Calculated properties

Formula, Space group, measured, Theory, Calculated band gap [eV]
Cd1 Ga1 Na1 O4 Zn1, I-4, -, vdW-DF3-opt2, 1.1
Mg1 O2 Zn1, Pmn21, "Mg0.5Zn0.5O (alloy): band gap 4.5 eV (film, metastable solid solution)", r2SCAN, 2.3